Simulation summary

IBr$_{3}$Cl$_{4}$ (Pm) by MVS (remark: doubtful) -> hole conductivity effective mass (directional harmonic mean) 0.581 m₀
In2Al2AsSb3 (P-4m2) by r2SCAN -> hole conductivity effective mass (directional harmonic mean) 0.111 m₀, Hill-averaged shear modulus G$_{H}$ 28.41 GPa, modulus of elasticity (Hill average) 72.34 GPa, elastic tensor component C$_{11}$ 97.66 GPa, elastic tensor component C$_{12}$ 23.05 GPa